Computed values

HCOOH on clean Cu(100) (molecular adsorption, coverage 0.99 nm⁻²) was studied in rev-vdW-DF2, where its shortest bond from adsorbate O to surface Cu equals 2.12 angstrom.